Calculated properties

compound & space group & case & theory & remark & result \\
\hline
Rh7B3 & #186 & Cl_i & r2SCAN & with the framework broken & binding energy for single-Cl insertion -3.38 eV \\
IrTe7Se32 & #1 & - & r²SCAN+rVV10 & - & D_calc 4.98 g/cc; decomposition energy (negative if stable) 129 meV/atom; energy of cohesion 2.69 eV per atom \\